Computed values

compound	symmetry	system	theory	remark	result
trigonal SnSeTe	No. 156	under uniaxial strain of -2.25% in the [1-100] direction, other dimensions fixed	PBE+D3(BJ)	-	mean distance to the nearest neighbour 2.856 Å; shortest distance from Te to its first shell of neighbours 2.942 Å; longest distance from Te to its first shell of neighbours 3.221 Å
orthorhombic Na2CrO4 (sodium chromate)	No. 63	-	HSEsol	-	theoretical smallest direct gap 4.109 eV
MoNbS4	P-6m2	-	r2SCAN meta-GGA	doubtful: it includes the strain energy of another functional's geometry	energy of formation -1.08 eV/atom
MgZnSe2	R-3m	-1% uniaxial strain along [0001]	PET-OMat-S (machine-learned potential)	-	lowest optical phonon at the zone centre (negative if imaginary) 39.94 cm⁻¹